First-principles data

C5H2S4 in P212121, no. 19 by r²SCAN+rVV10 => mean Bader basin volume (C) 11.0 Å³, mean Bader basin volume (H) 6.0 Å³, mean Bader basin volume (S) 25.0 Å³
Zn2AuY3 in P4/mmm, no. 123 by r²SCAN => bulk modulus 73 GPa
Sc2Zn3Al in P63/mmc by r²SCAN => net moment 0.09 μB/atom
YRbTe2 in P63/mmc, no. 194 by r²SCAN shifted to the HSE06 gap+SOC => refractive index at 589 nm (across c) 2.81, refractive index at 589 nm (along c) 2.57
PdIr3Sc4 in P4/mmm, no. 123 by r²SCAN => mean Bader basin volume (Sc) 9.8 Å³, mean Bader basin volume (Ir) 24.2 Å³, mean Bader basin volume (Pd) 23.4 Å³
Ni2Ca3Ge3 in Cmcm, no. 63 by r²SCAN => nearest neighbours (Ni–Ge) 2.39 Å, nearest neighbours (Ca–Ge) 2.96 Å
Sc4SbS2 in Cmcm, no. 63 by r²SCAN => permittivity at 633 nm (ε1) 0.03, permittivity at 633 nm (ε2) 12
CuRh5Sc2B2 in P4/mbm, no. 127 by r²SCAN => nearest neighbours (Rh–B) 2.17 Å, nearest neighbours (Sc–B) 2.58 Å, nearest neighbours (Rh–Cu) 2.59 Å